Within RPBE at r2SCAN's lattice, interstitial Si in β-Si3N4 (P63/m) (charge +1, S6 symmetry) is found to have a ⟨d(Si–N)⟩ over 6 N neighbors of the defect Si of 2.531 Å.